Q: What does a collision-limit estimate on PBE0-D3(BJ) give for the gas-phase reaction Zr(NMe2)(OMe)3 → Zr(NMe2)(OMe)2 + OMe (remark: not checked against measurements)?
A: The log10 of an upper bound on the high-pressure rate constant in s⁻¹ at 200 °C is -30.4, the log10 of an upper bound on the high-pressure rate constant in s⁻¹ at 300 °C is -21.7 and the log10 of an upper bound on the high-pressure rate constant in s⁻¹ at 400 °C is -15.6.

Task: estimate the r²SCAN+rVV10 on rev-vdW-DF2 geometries result for an ordered monolayer of the thiol C11H25NS (R-SH → RS* + H*, R = 11-aminoundecyl, H* on a surface anion) on bare m-HfO2(-111) surface (packing density 4.58 molecules/nm², 2 per supercell) (remark: not checked against measurements; protons moved, so the layer isn't quite the equation's product).
Answer: reaction energy per molecule relative to the uncoated surface and gas-phase molecules (negative = favorable) -2.32 eV

Q: What does PBEsol + dilute-defect thermodynamics give for Ru vacancy in Ru2Si [Pnma] (the 4c Ru site whose nearest neighbor is Si at 2.44 Å) (remark: not checked against measurements)?
A: The effective defect formation energy in the stoichiometric compound at low temperature is 1.64 eV.

Task: estimate the ωB97M-V//r²SCAN+rVV10 with a CCSD(T) cluster correction result for the etch step (*O)SiF3 + HF(g) + H2O(g) → *OH + H2O(g) + SiF4(g) (HF breaking the last Si-O back bond, with H2O as the proton's relay; once the site has reacted with 2 HF) on amorphous SiO2 with 4.1 OH per nm² (at a site where one Si atom starts bonded to F at 1.56, F at 1.57, F at 1.57, O at 1.60 Å, 1.45 nm² cell) (remark: r2SCAN+rVV10 missed its lab check on barriers; a higher saddle may lie on the way; a lower path may exist; one patch of a glass that a learned potential made; one site of one small amorphous model; the saddle covers only a later part of the step; the saddle covers only part of the step; the surface is metastable, as it has a lower form).
Answer: activation energy Ea, referenced to the adsorbed state 0.89 eV, energy of the transition state relative to the isolated reactants -0.17 eV, barrier for the reverse step, starting from the adsorbed products 0.60 eV and effective activation energy Ea,eff (largest uphill climb from any state to a later one, desorption included) 0.89 eV